According to PET-OMat-S (machine-learned potential), CuIrMn2 [Pmmm] (under uniaxial strain of +2.4% in the [100] direction, other dimensions fixed) has an E_strained − E_unstrained of 5.116 meV per atom and a tension-positive uniaxial stress of 5.058 GPa. At the PET-OMat-S (machine-learned potential) level, TaBiPb2O6 [Amm2] ((100) in-plane biaxial strain of +1.5%) shows an E_strained − E_unstrained of 1.367 meV per atom and an average in-plane stress (tensile positive) of 0.792 GPa. According to PET-OMat-S (machine-learned potential), YSc2InN4 [I-4m2] (+0.8% uniaxial strain along [110]) has an E_strained − E_unstrained of 0.700 meV per atom and a tension-positive uniaxial stress of 2.185 GPa. At the PBEsol level, ZnCs3Br5 [I4/mcm] ((001) biaxial strain, ε∥ = -4.5%, ε⊥ = 0) shows an E_strained − E_unstrained of 14.27 meV per atom and an average in-plane stress (tensile positive) of -1.458 GPa. At the PET-OMat-S (machine-learned potential) level, SnGe [P63mc] (+1.6% uniaxial strain along [11-20]) shows an E_strained − E_unstrained of 1.427 meV per atom and a tension-positive uniaxial stress of 1.045 GPa. At the PBE level, ordered Ba0.5Sr0.5TaO3 [P4/mmm] (ε_[100] = +0.8%, uniaxial) shows an E_strained − E_unstrained of 0.688 meV per atom and a tension-positive uniaxial stress of 2.072 GPa. According to CHGNet 0.3.0 (machine-learned potential), a two-dimensional crystal of Sb2Te3 (-1.5% equibiaxial in-plane strain) has an E_strained − E_unstrained of 0.880 meV per atom and a mean in-plane 2D stress (positive = tensile) of -0.356 N/m. At the rSCAN level, ordered Sn0.5Ge0.125Si0.375 [Pmm2] ((010) in-plane biaxial strain of +1.2%) shows an E_strained − E_unstrained of 3.231 meV per atom and an average in-plane stress (tensile positive) of 1.542 GPa.